First-principles data

r2SCAN run on V3GaC2 (space group P63/mmc) finished: lattice constant a = 2.919 Å, unit cell dimension c = 17.60 Å
r2SCAN run on Fe2Pt2PdNi3 (space group P4mm, #99) finished: lattice constant a = 3.777 Å, unit cell dimension c = 7.198 Å
r2SCAN run on Ti2GaC MAX phase, Br at the C position, 1 out of 8 finished: lattice constant a = 3.119 Å, unit cell dimension c = 13.38 Å, average nearest-neighbor distance at the 6-coordinate dopant site = 2.365 Å, lattice volume change on a per-atom basis = 3.477 %
r2SCAN run on VTe4, Mn at the vanadium position in a sheet, 1 out of 4 finished: lattice constant a = 6.308 Å, out-of-plane distance between the outermost atoms = 3.447 Å, average nearest-neighbor distance at the 8-coordinate dopant site = 3.003 Å, ΔA_atom/A_atom = 0.258 %
r2SCAN run on vacancy-ordered double perovskite rubidium chloroplatinate, K at the Rb position, 1 out of 8 finished: lattice constant a = 9.963 Å, average nearest-neighbor distance at the 12-coordinate dopant site = 3.500 Å, lattice volume change on a per-atom basis = -0.682 %
r2SCAN run on CsRb2Au3As2 (space group R-3m), Ag substituting for Au, 1 in 12 finished: lattice constant a = 6.430 Å, unit cell dimension c = 20.92 Å, average nearest-neighbor distance at the 2-coordinate dopant site = 2.545 Å, lattice volume change on a per-atom basis = -0.190 %
r2SCAN+D3(BJ) run on TiPt4S3Se7 (space group Cm, #8) finished: lattice constant a = 12.62 Å, length of lattice vector b = 3.628 Å, unit cell dimension c = 13.59 Å, conventional unit cell angle β = 95.42 °
PBEsol run on Cd2Ge2PAs3 (space group C2) finished: lattice constant a = 12.60 Å, length of lattice vector b = 5.912 Å, unit cell dimension c = 5.869 Å, theoretical density = 5.347 g/cm3, ⟨d_NN⟩ = 2.434 Å, conventional unit cell angle β = 117.2 °
r2SCAN run on Y3Zr3TaN8 (space group R-3m, #166) finished: lattice constant a = 6.517 Å, unit cell dimension c = 16.55 Å
HSE06 run on calcium titanate-type magnesium aluminium oxide, Cd at the Mg position, 1 out of 6 finished: lattice constant a = 2.794 Å, length of lattice vector b = 9.213 Å, unit cell dimension c = 9.422 Å, average nearest-neighbor distance at the 6-coordinate dopant site = 2.237 Å, lattice volume change on a per-atom basis = 2.059 %
r2SCAN run on YSc3In2N6 (space group P-3m1), Ge substituting for In, 1 in 8 finished: lattice constant a = 3.271 Å, unit cell dimension c = 15.76 Å, average nearest-neighbor distance at the 6-coordinate dopant site = 2.166 Å, lattice volume change on a per-atom basis = -1.197 %
r2SCAN run on Ti3Mo13 (space group Amm2, #38), Hf at the Ti position (next to 12 Mo and 2 Ti), 1 out of 6 finished: lattice constant a = 6.315 Å, length of lattice vector b = 8.919 Å, unit cell dimension c = 8.942 Å, average nearest-neighbor distance at the 14-coordinate dopant site = 2.948 Å, lattice volume change on a per-atom basis = 0.869 %
r2SCAN run on tetragonal barium dioxide, Be at the O position, 1 out of 32 finished: lattice constant a = 3.840 Å, unit cell dimension c = 6.902 Å, average distance from the dopant atom to the nearest neighboring atom = 1.396 Å, lattice volume change on a per-atom basis = 2.244 %
PBEsol run on Y2CuCo3Ge4 (space group P-4m2, #115) finished: lattice constant a = 4.017 Å, unit cell dimension c = 9.612 Å
PBEsol run on Mn2Pd4MgBi (space group C2/m) finished: lattice constant a = 7.708 Å, length of lattice vector b = 4.454 Å, unit cell dimension c = 7.907 Å, theoretical density = 9.941 g/cm3, ⟨d_NN⟩ = 2.657 Å, mean interatomic distance between magnesium and its 8 nearest neighbouring atoms = 2.692 Å
r2SCAN run on MgCdSTe (space group P3m1, #156) finished: lattice constant a = 4.347 Å, unit cell dimension c = 21.22 Å
r2SCAN run on MoNi7 (space group Fm-3m, #225), Pb at the Mo position, 1 out of 4 finished: lattice constant a = 7.127 Å, average nearest-neighbor distance at the 12-coordinate dopant site = 2.607 Å, lattice volume change on a per-atom basis = 2.092 %
r2SCAN run on TaMoC2 (space group P2, #3) finished: lattice constant a = 2.846 Å, length of lattice vector b = 5.139 Å, unit cell dimension c = 2.983 Å, theoretical density = 11.45 g/cm3, ⟨d_NN⟩ = 2.215 Å, mean interatomic distance between carbon and its 6 nearest neighbouring atoms = 2.231 Å
r2SCAN run on Nb2RhCo (space group P4/mmm, #123) finished: lattice constant a = 2.810 Å, unit cell dimension c = 7.467 Å
r2SCAN run on ordered In0.6Ga0.4P (space group Cm, #8) finished: lattice constant a = 13.38 Å, length of lattice vector b = 4.035 Å, unit cell dimension c = 9.923 Å
PBEsol run on ilmenite nickel titanium trioxide, Sr at the Ti position, 1 out of 8 (remark: not the ground state) finished: lattice constant a = 5.068 Å, unit cell dimension c = 13.47 Å, average nearest-neighbor distance at the 6-coordinate dopant site = 2.440 Å, lattice volume change on a per-atom basis = 1.982 %
r2SCAN run on ordered Ge0.8Si0.2 (space group C2/m, #12) finished: lattice constant a = 13.18 Å, length of lattice vector b = 3.978 Å, unit cell dimension c = 9.738 Å, theoretical density = 4.762 g/cm3, ⟨d_NN⟩ = 2.414 Å, conventional unit cell angle β = 119.5 °
r2SCAN run on InAl7P2As6 (space group R3m, #160), Sn at the P position (next to 3 Al and 1 In), 1 out of 6 finished: lattice constant a = 4.039 Å, unit cell dimension c = 79.09 Å, average nearest-neighbor distance at the 4-coordinate dopant site = 2.656 Å, lattice volume change on a per-atom basis = 1.605 %
PBEsol run on Sr2Ag2In, (101) thin film, roughly 9 angstroms thick, using the ordered phase's crystallographic axes finished: lattice constant a = 8.045 Å, length of lattice vector b = 9.110 Å, ⟨d_NN⟩ = 2.931 Å, out-of-plane distance between the outermost atoms = 8.869 Å
r2SCAN run on W3GeSi5 (space group Fmm2, #42), Nb at the W position (next to 3 Ge and 7 Si), doped with 8.33% niobium finished: lattice constant a = 4.575 Å, length of lattice vector b = 13.72 Å, unit cell dimension c = 7.894 Å, average nearest-neighbor distance at the 10-coordinate dopant site = 2.646 Å, lattice volume change on a per-atom basis = 0.601 %
r2SCAN run on Au5In5Sn2Bi3 (space group R3m) finished: lattice constant a = 4.657 Å, unit cell dimension c = 61.77 Å
r2SCAN run on indium monobismuthide (space group P2/m, #10) finished: lattice constant a = 3.360 Å, length of lattice vector b = 5.211 Å, unit cell dimension c = 3.420 Å, theoretical density = 8.979 g/cm3, ⟨d_NN⟩ = 3.360 Å, mean interatomic distance between indium and its 12 nearest neighbouring atoms = 3.490 Å
r2SCAN+D3(BJ) run on InSiS3 (space group P-31m), Sb substituting for Si, 1 in 6 finished: lattice constant a = 6.290 Å, unit cell dimension c = 6.492 Å, average nearest-neighbor distance at the 4-coordinate dopant site = 2.495 Å, lattice volume change on a per-atom basis = 2.421 %
r2SCAN run on orthorhombic SrCuO2, Rb at the Sr position, doped with 12.5% rubidium finished: lattice constant a = 3.662 Å, length of lattice vector b = 16.24 Å, unit cell dimension c = 3.899 Å, average nearest-neighbor distance at the 7-coordinate dopant site = 2.787 Å, lattice volume change on a per-atom basis = 1.705 %
HSE06 run on Zn3Ta2O8 (space group C2/c, #15), Sb at the Zn position (site 2 of 2), 1 out of 6 finished: lattice constant a = 9.045 Å, length of lattice vector b = 8.578 Å, unit cell dimension c = 9.516 Å, average nearest-neighbor distance at the 4-coordinate dopant site = 2.284 Å, lattice volume change on a per-atom basis = 3.035 %
r2SCAN run on MgSc2Au (space group P4/mmm, #123) finished: lattice constant a = 4.767 Å, unit cell dimension c = 3.581 Å
r2SCAN run on ZrNi12 (space group C2/m, #12) finished: lattice constant a = 9.256 Å, length of lattice vector b = 8.018 Å, unit cell dimension c = 4.630 Å